First-principles data

## initially bare monoclinic HfO2(-111), then modified (O replaced by 2 F: 5.3 per nm²), recoil ejection of HfF from the surface, kick along the outward normal to the group HfF as a whole, which has 3 Hf-O and 4 Hf-F bonds to the surface and whose Hf lies 1.86 Å below the highest atom, 1.31 nm² cell at 0 K, one trajectory after a recoil of 20.54 eV
r2SCAN molecular dynamics results
remark: may be off, as the trajectory didn't conserve energy well
magnetization integrated over the atomic spheres of the HfF at 13.13 fs: 0.00 Bohr magnetons
magnetization integrated over the atomic spheres of the HfF at 23.66 fs: 0.00 Bohr magnetons
magnetization integrated over the atomic spheres of the HfF at 37.04 fs: 0.00 Bohr magnetons
magnetization integrated over the atomic spheres of the HfF at 51.36 fs: 0.00 Bohr magnetons
magnetization integrated over the atomic spheres of the HfF at 68.49 fs: 0.00 Bohr magnetons
magnetization integrated over the atomic spheres of the HfF at 88.5 fs: 0.00 Bohr magnetons